Computed values

r²SCAN run on K2LiBO3 (C2), neutral K vacancy (14-fold site), 28-atom cell finished: mean outward shift of the defect site's first shell of neighbours = 0.018 Å, largest shift of a host atom = 0.164 Å
r²SCAN run on ordered Cd0.125Zn0.875O (P3m1), neutral V(Zn) center (site 6 of 7), 64-atom cell finished: mean outward shift of the defect site's first shell of neighbours = 0.176 Å, largest shift of a host atom = 0.237 Å
HSE06+D3 run on H4 I1 N1 (P4/nmm), neutral V(H) center, 48-atom cell finished: mean outward shift of the defect site's first shell of neighbours = -0.507 Å, largest shift of a host atom = 0.590 Å
r²SCAN run on Ag5 Pd6 Sn1 (P2/m), neutral Pd(Ag) center (next to 2 Ag, 8 Pd and 2 Sn), 24-atom cell finished: mean outward shift of the defect site's first shell of neighbours = -0.011 Å, largest shift of a host atom = 0.071 Å
r²SCAN run on ordered Si0.5Ge0.3Sn0.2 (Cm), neutral V(Sn) center (next to 4 Ge), 30-atom cell finished: mean outward shift of the defect site's first shell of neighbours = -0.365 Å, largest shift of a host atom = 0.537 Å
PBEsol run on ordered Ga2.5Al0.5NAs2 (P3m1), neutral Ga(As) center (site 3 of 4), 48-atom cell finished: mean outward shift of the defect site's first shell of neighbours = -0.017 Å, largest shift of a host atom = 0.094 Å
r²SCAN run on Al1 B1 In2 Sb4 (P1), neutral V(B) center, 32-atom cell finished: mean outward shift of the defect site's first shell of neighbours = -0.190 Å, largest shift of a host atom = 1.838 Å
r²SCAN run on Si3 Ta1 Ti2 (P2/m), neutral V(Ta) center, 36-atom cell finished: mean outward shift of the defect site's first shell of neighbours = -0.050 Å, largest shift of a host atom = 0.102 Å
r²SCAN run on C3 Si4 Sn3 (Cm), neutral V(Sn) center (site 1 of 3), 30-atom cell (remark: doubtful: a label or description may not fit the structure that was computed) finished: mean outward shift of the defect site's first shell of neighbours = -0.053 Å
r²SCAN run on HfTiZnGa (I-4m2), neutral Hf vacancy, 32-atom cell finished: mean outward shift of the defect site's first shell of neighbours = -0.085 Å, largest shift of a host atom = 0.095 Å
r²SCAN run on Cs2BaI4 (C2/m), neutral Ba vacancy, 28-atom cell finished: mean outward shift of the defect site's first shell of neighbours = 0.355 Å, largest shift of a host atom = 2.098 Å
r²SCAN run on Ga7 Ni3 (Im-3m), neutral V(Ga) center (7-fold site), 40-atom cell finished: mean outward shift of the defect site's first shell of neighbours = -0.063 Å, largest shift of a host atom = 0.300 Å
r²SCAN run on Al1 Mg3 Pd4 (I4/mmm), neutral V(Mg) center (14-fold site), 32-atom cell finished: mean outward shift of the defect site's first shell of neighbours = -0.044 Å, largest shift of a host atom = 0.116 Å
r²SCAN run on Ba2Ca2As2O (I4/mmm), neutral As vacancy, 35-atom cell finished: mean outward shift of the defect site's first shell of neighbours = 0.068 Å, largest shift of a host atom = 0.084 Å
r²SCAN run on S6 Se1 Zn7 (Cm), neutral V(Zn) center (site 3 of 7), 28-atom cell finished: mean outward shift of the defect site's first shell of neighbours = -0.028 Å, largest shift of a host atom = 0.105 Å
r²SCAN+rVV10 run on Ge4Bi3InTe10 (Pm), neutral Ge-on-Te antisite (site 10 of 10), 36-atom cell finished: mean outward shift of the defect site's first shell of neighbours = -0.190 Å, largest shift of a host atom = 0.281 Å
r²SCAN run on Ba1 Ga1 Ge1 H1 (P3m1), neutral V(Ga) center, 36-atom cell finished: mean outward shift of the defect site's first shell of neighbours = 0.522 Å, largest shift of a host atom = 0.522 Å
PBEsol run on Ni2 Pu1 Si2 (I4/mmm), neutral V(Ni) center, 40-atom cell finished: mean outward shift of the defect site's first shell of neighbours = -0.181 Å, largest shift of a host atom = 0.183 Å
r²SCAN run on ordered Mg0.25Cd0.5Zn0.25S (I-4), neutral Zn(Cd) center (site 2 of 2), 32-atom cell finished: mean outward shift of the defect site's first shell of neighbours = -0.157 Å, largest shift of a host atom = 0.159 Å
r²SCAN run on ordered Sn0.5Si1.5GeC (Pm), neutral V(Si) center (site 3 of 6), 32-atom cell finished: mean outward shift of the defect site's first shell of neighbours = -0.339 Å, largest shift of a host atom = 0.796 Å
r²SCAN run on ordered Ge0.75Si0.25 (R3m), neutral V(Ge) center (site 3 of 6), 72-atom cell finished: mean outward shift of the defect site's first shell of neighbours = -0.630 Å, largest shift of a host atom = 2.259 Å
r²SCAN run on Cd5 Hg1 Te6 (R3), neutral V(Cd) center (site 1 of 3), 24-atom cell finished: mean outward shift of the defect site's first shell of neighbours = -0.195 Å, largest shift of a host atom = 0.234 Å
r²SCAN run on Al3 In4 Sb7 (Imm2), neutral V(In) center (site 1 of 2), 28-atom cell finished: mean outward shift of the defect site's first shell of neighbours = -0.342 Å, largest shift of a host atom = 0.475 Å
r²SCAN run on Ga2 O1 Ti6 (Fm-3m), neutral V(Ga) center, 36-atom cell finished: mean outward shift of the defect site's first shell of neighbours = 0.043 Å, largest shift of a host atom = 0.056 Å
HSE06 run on Al2 O4 Sn1 (Ama2), neutral V(Sn) center, 42-atom cell finished: mean outward shift of the defect site's first shell of neighbours = 0.424 Å, largest shift of a host atom = 1.212 Å
r²SCAN run on La4Br5Cl (C2/m), neutral La vacancy (next to 4 Br and 2 Cl), 30-atom cell finished: mean outward shift of the defect site's first shell of neighbours = -0.080 Å, largest shift of a host atom = 0.396 Å
r²SCAN run on Ba2Ga3Sn (Pmm2), neutral Ba vacancy (next to 10 Ga and 2 Sn), 24-atom cell finished: mean outward shift of the defect site's first shell of neighbours = 0.052 Å, largest shift of a host atom = 0.134 Å
PBEsol run on Fe8 Ga1 Nb1 Ta2 (P3m1), neutral V(Ta) center (next to 12 Fe, 1 Ga and 3 Nb), 36-atom cell (remark: doubtful) finished: mean outward shift of the defect site's first shell of neighbours = -0.044 Å, largest shift of a host atom = 0.265 Å
r²SCAN run on ordered InP0.2As0.2Sb0.6 (Imm2), neutral V(Sb) center (site 1 of 3), 30-atom cell finished: mean outward shift of the defect site's first shell of neighbours = -0.299 Å, largest shift of a host atom = 1.081 Å
r²SCAN run on Al1 Mo3 N6 W2 (P3m1), neutral V(Mo) center (site 3 of 3), 48-atom cell finished: mean outward shift of the defect site's first shell of neighbours = 0.052 Å, largest shift of a host atom = 0.166 Å
PBEsol run on Zr2FePt9 (P4/mmm), neutral Pt vacancy (site 3 of 4), 24-atom cell (remark: not the ground state) finished: mean outward shift of the defect site's first shell of neighbours = -0.019 Å, largest shift of a host atom = 0.036 Å
r²SCAN run on Al2 Ge1 Ni9 (P4/mmm), neutral V(Ni) center (site 1 of 4), 48-atom cell finished: mean outward shift of the defect site's first shell of neighbours = -0.030 Å, largest shift of a host atom = 0.037 Å